Computed values

Compound	Space group	Case	Theory	Result
half-Heusler GeNiTi	F$\bar{4}$3m, #216	-	r2SCAN	bulk modulus 160 GPa
anti-NiAs-type BRh	-	(10$\bar{1}$1) slab	r2SCAN	vacuum work function 5.24 eV
Ir$_{5}$Li$_{3}$NiZn	Cm, #8	-	PBEsol	volume 13.1 Å^3/atom
MnO$_{5}$SiTi	P$\bar{1}$, #2	-	HSE06, on the structure from r²SCAN+U	ε$_{inf}$ 3.96
NaCdSb	Pbca	-	r2SCAN	theoretical E$_{g}$^dir 0.28 eV
HNa$_{3}$Te	P6$_{3}$/mmc, #194	-	AMSET without the carriers' screening of phonons (r²SCAN's bands fitted to HSE06's, with spin-orbit coupling)	μ$_{h}$ (AMSET, 900 K) 0.0 cm2/V·s; AMSET power factor S²σ at optimal hole doping at 900 K 4.2 μW/(cm K²); p-type Seebeck coefficient S (10¹⁹ cm⁻³, 900 K, AMSET) 666 uV/K; dimensionless figure of merit at 900 K, optimized over hole concentration, for an assumed phonon thermal conductivity 0.35; μ$_{h}$ (AMSET, 900 K, second-best axis) 0.0 cm2/V·s; 1/τ$_{POP}$ (holes, pure crystal, 900 K) 1231.9 per ps
Hf$_{3}$N$_{6}$Y$_{2}$	C2/m, #12	temperature: 300, mass of: Y, mass: 178.5	Boltzmann equation in the hybrid HSE06, with Y's mass set to 178.5	κ$_{C}$/(κ$_{P}$ + κ$_{C}$) at T = 300 K (phonon BTE, HSE06, mass substitution on one element) 10.30 %; Γ$_{4ph}$/Γ$_{total}$ of heat-carrying modes (300 K, BTE, HSE06, modified mass for one element) 17.4 %; 50% heat accumulation mean free path Λ$_{50}$ at 300 K from the Boltzmann transport equation (HSE06, mass substitution on one element) 8.1 nm; lattice thermal conductivity along the a axis at 300 K from the Boltzmann transport equation using HSE06, with the mass of one element altered 4.70 W m⁻¹ K⁻¹; κ$_{ph}$,b (300 K, HSE06 BTE, modified mass for one atomic species) 3.50 W m⁻¹ K⁻¹; c-axis κ$_{L}$ at 300 K (HSE06, phonon BTE, one element's mass modified) 4.10 W m⁻¹ K⁻¹
Mg2PdAgGeSb	R3m	-	r²SCAN+rVV10	modulus of rigidity (G) 26 GPa; Young's modulus 70 GPa
normal spinel Mg2SnO4	Fd-3m	-	r2SCAN	bulk modulus 158 GPa
TiV5N3	Cm	start: r²SCAN	G0W0 from r²SCAN	inelastic lifetime τ of 2 eV electrons in the G0W0 approximation 4.3 fs; electron λ$_{inel}$ (2 eV, G₀W₀) 0.6 nm; quasihole lifetime at 2 eV from one-shot GW 5.2 fs; hole λ$_{inel}$ (2 eV, G₀W₀) 1.0 nm; electron λ$_{inel}$ (5 eV, G₀W₀) 0.2 nm
TlYNi2O7	Imma	(100) surface, no spin	r²SCAN+U	surface energy γ 1.56 J/m2
Mg2HgCdS4	Pmm2	temperature: 300	r2SCAN	largest eigenvalue of κ$_{lat}$ (r2SCAN, phonon BTE, T = 300 K) 4.27 W m⁻¹ K⁻¹; isotopically pure average lattice thermal conductivity at 300 K (r2SCAN, BTE) 3.39 W m⁻¹ K⁻¹; 4-phonon to total scattering rate ratio for heat-carrying modes (phonon BTE, r2SCAN, 300 K) 21.7 %; cutoff MFP giving half of the total lattice thermal conductivity at 300 K by the BTE with the r2SCAN meta-GGA 14.7 nm; lattice thermal conductivity along the a axis at 300 K from the Boltzmann transport equation with r2SCAN 4.27 W m⁻¹ K⁻¹; b-axis lattice thermal conductivity at 300 K from the Boltzmann transport equation with r2SCAN 4.07 W m⁻¹ K⁻¹
CsZn2Sb2	I4/mmm	(103) surface	r2SCAN	surface energy γ 0.31 J/m2
Bi$_{3}$DyO$_{13}$PbSi$_{3}$	P6$_{3}$, #173	temperature: 300	Boltzmann equation in r²SCAN	orientation-averaged phonon thermal conductivity at 300 K from r²SCAN Boltzmann transport calculations 0.93 W m⁻¹ K⁻¹; lattice thermal conductivity along the least conductive direction at 300 K (BTE, r2SCAN) 0.93 W m⁻¹ K⁻¹; r2SCAN Boltzmann-transport lattice thermal conductivity anisotropy (highest/lowest direction) at 300 K 1.02; mode-averaged phonon linewidth normalized by frequency at 300 K with the r2SCAN meta-GGA 5.9 %; off-diagonal share of κ$_{lat}$ at 300 K with the r2SCAN meta-GGA 59 %
Cu$_{2}$SiTe$_{3}$	Cmc2$_{1}$, #36	temperature: 300	derived from AMSET without the carriers' screening of phonons (r²SCAN's bands fitted to HSE06's, with spin-orbit coupling), and from the phonons' Boltzmann equation (r²SCAN+rVV10)	dimensionless figure of merit at 600 K, optimized over hole concentration, with the phonon thermal conductivity scaled from 300 K 0.5
Cd$_{3}$STe$_{2}$	P31m, #157	bands: hse06, direction: fastest, kelvin: 300, field: 100, length: 50	ensemble Monte Carlo (on r²SCAN's valleys corrected by HSE06)	electron v$_{d}$,max 1.62 10⁷ cm/s; field E at which electron v$_{d}$ reaches 90% of v$_{max}$ 19 kV/cm; transient electron drift velocity averaged over the initial 50 nm at 100 kV/cm 3.37 10⁷ cm/s; electron mobility parallel to the electric field (Monte Carlo) 940 cm2/V·s
F$_{6}$SnZr	R$\bar{3}$, #148	-	HSE06	theoretical electronic band gap 5.38 eV
Y3Ni2B6	Immm	-	r2SCAN	theoretical electronic band gap 0.00 eV
FeO$_{6}$OsPb$_{2}$	I4mm, #107	-	HSE06	largest local moment 3.82 Bohr magnetons; net magnetization 0.18 T; energy gain of the FM state over the most stable alternative spin configuration -135 meV per magnetic atom
LiMgHf	P4/nmm	-	r2SCAN	modulus of rigidity (G) 29 GPa; Young's modulus 69 GPa
YSc6Se8	Fm-3m	anion: Se	r2SCAN	hydrolysis energy (forming H$_{2}$Se) -0.42 eV per H₂O
LiBa2AlS4	P21/m	-	r2SCAN	modulus of rigidity (G) 24 GPa; Young's modulus 61 GPa
Ti2InN	P63/mmc	spin-orbit: if heavy	r²SCAN with the coupling to phonons	Sommerfeld coefficient γ (r2SCAN, SOC-corrected where applicable) 7.32 mJ/(mol K²)
GaOSc$_{3}$	Pm$\bar{3}$m, #221	-	r2SCAN	volume 16.3 Å^3/atom